First-principles data

Formula & Symmetry & Theory & Result \\
\hline
NaCl-type BaO & - & r²SCAN & work of adhesion W_ad on Ag(111) (r2SCAN) 0.32 J m⁻²; interface energy γ_int with the (111) face of silver from r²SCAN 0.96 J m⁻²; wetting ratio W_ad/2γ with Ag(111) (r²SCAN) 0.18 \\
ZnSc2O4 & Pnma & r²SCAN & work of adhesion W_ad on Ag(111) (r2SCAN) 0.52 J m⁻² \\